Simulation summary

compound	space group	method	result
Pt2AuIn2	Immm	r2SCAN meta-GGA	⟨q_Bader⟩(Pt) -0.77 e; ⟨q_Bader⟩(Au) -0.33 e; ⟨q_Bader⟩(In) 0.94 e
KRh(SeO4)2	R-3	r2SCAN meta-GGA	⟨q_Bader⟩(K) 0.91 e; ⟨q_Bader⟩(Rh) 1.55 e; ⟨q_Bader⟩(Se) 2.90 e; ⟨q_Bader⟩(O) -1.03 e
Ag2GeS3	P21/c	r2SCAN meta-GGA	⟨q_Bader⟩(Ag) 0.45 e; ⟨q_Bader⟩(Ge) 1.41 e; ⟨q_Bader⟩(S) -0.77 e
BaIn8	I4/mmm	r2SCAN meta-GGA	⟨q_Bader⟩(Ba) 1.15 e; ⟨q_Bader⟩(In) -0.14 e
PdAuGa3	Immm	r2SCAN meta-GGA	⟨q_Bader⟩(Pd) -0.76 e; ⟨q_Bader⟩(Au) -0.75 e; ⟨q_Bader⟩(Ga) 0.50 e
CsNpSeS	P-3m1	r²SCAN+rVV10	⟨q_Bader⟩(Cs) 0.77 e; ⟨q_Bader⟩(Np) 1.84 e; ⟨q_Bader⟩(Se) -1.28 e; ⟨q_Bader⟩(S) -1.34 e
CrNbSe5	P21/m	r²SCAN+rVV10	⟨q_Bader⟩(Cr) 1.24 e; ⟨q_Bader⟩(Nb) 1.66 e; ⟨q_Bader⟩(Se) -0.58 e
Mn2Ru	Cmcm	r2SCAN meta-GGA	⟨q_Bader⟩(Mn) 0.47 e; ⟨q_Bader⟩(Ru) -0.93 e